Crystal  Space group  Case  Method  Remark  Result
Pb6SiO8  P63mc  -  r2SCAN meta-GGA  -  mass density 7.73 g/cm^3; energy above the convex hull of competing phases 15 meV/atom; cohesive energy of the solid 4.56 eV per atom
HfZrOsPdSb2  R3m  -  DFT (PBEsol)  -  calculated smallest direct gap 1.34 eV
KLiBa2Ir2O9  P63/mmc  -  HSE06 hybrid DFT  -  magnetic moment per atom 0.00 Bohr magnetons per atom
TiV2O7 (titanium vanadium oxide)  P-1  -  r²SCAN+U  -  mass density 2.41 g/cm^3; energy above the convex hull of competing phases 22 meV/atom
Al5C3O  P63mc  -  r2SCAN meta-GGA  -  calculated band gap E_g 0.00 eV
Sc5Hf2N7  Immm  -  DFT (PBEsol)  -  formation enthalpy -2.10 eV per atom
tetragonal MoSi2  -  -  r2SCAN meta-GGA  -  r2SCAN resistivity of a square wire of width 8 nm at 300 K, including any spin-orbit correction 26.6 μΩ-cm; Drude momentum relaxation time of electrons at 300 K in r2SCAN, with any spin-orbit coupling correction included 63.0 fs; ρ_ph(77 K) from Ziman's formula (r2SCAN, with any SOC correction) 1.03 μΩ-cm; Drude plasma frequency from r2SCAN, SOC-corrected where applicable 2.31 eV; r2SCAN phonon-limited temperature coefficient of resistivity α at 300 K with any correction for spin-orbit coupling 0.433 % per K; resistivity anisotropy ρ_max/ρ_min 1.44
Mo2O3 (molybdenum oxide)  R-3c  temperature: 300  r²SCAN+U  without scattering by spins  maximum directional κ_L at 300 K from the r2SCAN+U phonon Boltzmann transport equation 41.09 W/m·K; r2SCAN+U BTE mean phonon thermal conductivity at 300 K neglecting phonon-isotope scattering 31.39 W/m·K; a-axis lattice thermal conductivity κ_lat at 300 K (r2SCAN+U, phonon BTE) 24.42 W/m·K; b-axis lattice thermal conductivity κ_l at T = 300 K from Boltzmann transport theory at the r²SCAN+U level 24.42 W/m·K; phonon thermal conductivity in the c direction at 300 K from the BTE with r2SCAN+U force constants 41.09 W/m·K
MgRhIrS4 (magnesium rhodium iridium sulfide)  Imma  temperature: 300  Boltzmann equation in r²SCAN  -  mean phonon thermal conductivity at 300 K calculated with the r2SCAN functional 23.8 W/m·K; smallest principal value of the lattice thermal conductivity tensor at 300 K from the Boltzmann transport equation with r²SCAN 21.99 W/m·K; max-to-min anisotropy ratio of the phonon thermal conductivity at 300 K from r²SCAN BTE calculations 1.22; r2SCAN Boltzmann-equation mean phonon linewidth relative to frequency at 300 K 0.40 %; off-diagonal share of the lattice thermal conductivity at 300 K from r2SCAN Boltzmann transport 0.49 %
Ba3Ir2O9  P63/mmc  -  r2SCAN meta-GGA  -  mass density 7.65 g/cm^3; cohesive energy of the solid 5.19 eV per atom
CaGa2Al2Ti5N10(0001) surface  P3m1  -  r2SCAN meta-GGA  -  E_surf 1.70 J/m^2
HfTaW2C  P4/mmm  -  r2SCAN meta-GGA  -  mass density 15.98 g/cm^3; energy above the convex hull of competing phases 174 meV/atom; cohesive energy of the solid 7.91 eV per atom; DOS at the Fermi level 0.32 per eV per atom
Cu4AlSi (copper aluminum silicide)  P3m1  (11-20) face  r2SCAN meta-GGA  -  E_surf 1.00 J/m^2
Sc-Ti-Ru-Rh compound ScTiRuRh  F-43m  (1 1 0) face  r2SCAN meta-GGA  -  E_surf 2.17 J/m^2
HfVO4 (hafnium vanadium oxide)  Pca21  -  r²SCAN+U  -  calculated band gap E_g 0.82 eV
Y-Ni-Rh compound Y3NiRh2  Pnma  -  r2SCAN meta-GGA  -  mean atomic volume 20.9 Å³/atom